First-principles data

We ran ωB97M-V/C-PCM//B3LYP-D4 on aqueous-phase Si-N cleavage by HF + HCl in Si(NH2)3-N(SiH3)2 (SiN cluster model) (3 further explicit waters, etchant at 1 mol/L, its parts already together, associative path) (remark: this method missed its lab check) and found that its TS4 Gibbs free energy w.r.t. reactants at infinite separation (Si–F bond making, 25 °C) is -60.4 kJ mol⁻¹, its ΔG of adduct intermediate IM4 with respect to the separate reactants at 25 °C is -169.0 kJ mol⁻¹, its TS5 Gibbs energy minus the sum of the isolated reactant Gibbs energies (2 H transfers, T = 25 °C) is -77.7 kJ mol⁻¹, its Gibbs free energy of the fifth intermediate (adduct) relative to the separated reactants at 25 °C is -101.6 kJ mol⁻¹, its relative free energy of TS6 (Si-N scission, 25 °C, isolated reactants = 0) is -91.0 kJ mol⁻¹ and its ΔG(separated reactants → product complex) at 25 °C is -192.3 kJ mol⁻¹. When the silicon nitride wet-etch step in which two HF molecules cleave the Si-N bond of the model cluster Si(NH2)2(OH)-NHSiH3 in water (3 further explicit waters, etchant at 1 mol/L, its parts already together, associative path) is calculated with ωB97M-V/SMD//B3LYP-D4 (remark: this method missed its lab check; in ωB97M-V/SMD it lies below a neighboring minimum, so is no barrier from that side), the fourth transition-state free energy with respect to infinitely separated reactants (hydrogen transfer, 25 °C) is -68.5 kJ mol⁻¹. When the oxidation of the Ge-Si bond in the SiGe cluster model Ge(OH)3-SiH3 by aqueous peracetic acid (3 further explicit waters, etchant at 1 mol/L, multistep oxidation) is calculated with ωB97M-V/C-PCM//B3LYP-D4 (remark: this method missed its lab check), the Gibbs energy of the fourth transition state relative to the separated reactants (Ge-O forms, O-O breaks and H transfer, 25 °C) is 29.8 kJ/mol and the ΔG(separated reactants → product complex) at 25 °C is -436.0 kJ mol⁻¹. When SiF3–OSi(OH)2F + H2O (aqueous Si–O cleavage, SiO2 cluster model) (3 further explicit waters, in pure water, associative path) is calculated with ωB97M-V/SMD//B3LYP-D4 (remark: this method missed its lab check), the free energy of the Si–O bond-breaking transition state TS4 relative to the isolated reactants at 25 °C is 20.5 kJ mol⁻¹ and the ΔG(separated reactants → product complex) at 25 °C is 13.2 kJ mol⁻¹. We ran ωB97M-V/C-PCM//B3LYP-D4 on F⁻-induced Si–Si bond scission in the silicon model cluster SiHF2–SiH3 in water (3 further explicit waters, etchant at 1 mol/L, associative path) (remark: this method missed its lab check; in ωB97M-V/SMD it lies below a neighboring minimum, so is no barrier from that side) and found that its G(TS4) − G(separated reactants) at 25 °C (TS4 involving 2 H transfers) is 18.5 kJ mol⁻¹. When H3PO4-assisted hydrolysis of the Si–N bond in SiH(NH2)2-NHSiH3 (a cluster model of H-rich nitride or polysilazane) in aqueous solution (3 further explicit waters, etchant at 1 mol/L, associative path) is calculated with PBE0-D3(BJ)/SMD//B3LYP-D4 (remark: this method missed its lab check; in ωB97M-V/SMD it lies below a neighboring minimum, so is no barrier from that side), the fourth transition-state free energy with respect to infinitely separated reactants (hydrogen transfer, 25 °C) is -49.3 kJ mol⁻¹, the Gibbs energy of the sixth transition state relative to the separated reactants (H transfer, 25 °C) is -35.0 kJ/mol and the Gibbs energy of the seventh transition state relative to the separated reactants (H transfer, 25 °C) is -27.4 kJ/mol. When the breaking of the Si-N bond by HF2⁻(aq) in SiN_x modeled as the cluster SiF3-N(SiH3)2 (3 further explicit waters, etchant at 1 mol/L, associative path) is calculated with r2SCAN-D4/SMD//B3LYP-D4 (remark: this method missed its lab check), the free energy of the Si–N bond-breaking transition state TS4 relative to the isolated reactants at 25 °C is -53.3 kJ mol⁻¹ and the ΔG(separated reactants → product complex) at 25 °C is -80.8 kJ mol⁻¹. We ran ωB97M-V/SMD//B3LYP-D4 on Si(SiH3)F2-SiH3 + HF2⁻ + NH4⁺ (aqueous Si–Si cleavage, Si cluster model) (3 further explicit waters, etchant at 1 mol/L, its parts already together, associative path) (remark: this method missed its lab check; in ωB97M-V/SMD it lies below a neighboring minimum, so is no barrier from that side) and found that its G(TS4) − G(separated reactants) at 25 °C (TS4 involving 2 H transfers) is 32.7 kJ mol⁻¹.